At the AM05+U level, O₄TiZr [Cmmm] shows a mean atomic volume of 11.7 Å3/atom.

According to rVV10, Bi₂Ga₂GeS₇ [P3̄m1] has a mean atomic volume of 22.7 Å3/atom.

According to PBEsol, O₈RuV₃ [Cmmm] has a mean atomic volume of 9.7 Å3/atom.

According to MACE-MPA-0 (machine-learned potential), HfS₈SiZr₂ [P4̄m2] has a mean atomic volume of 20.5 Å3/atom.